Simulation summary

## Be13C5N2 [I-4m2]
diffusion Monte Carlo on cohesion (with LDA's fixed nodes) results
DMC cohesive energy: 5.02 eV/atom

## barium selenide BaSe3 [P-421m, #113]
diffusion Monte Carlo on cohesion (with LDA's fixed nodes) results
DMC cohesive energy: 3.60 eV/atom